Simulation summary

film of rhombohedral Ga$_2$O$_3$(0001) on rhombohedral RbNdSe$_2$(0001) by r²SCAN+rVV10 with HSE06 band edges (remark: 4f levels left out) -> valence-band edge of Ga$_2$O$_3$ above that of RbNdSe$_2$ -4.39 eV, conduction-band edge of Ga$_2$O$_3$ above that of RbNdSe$_2$ -2.27 eV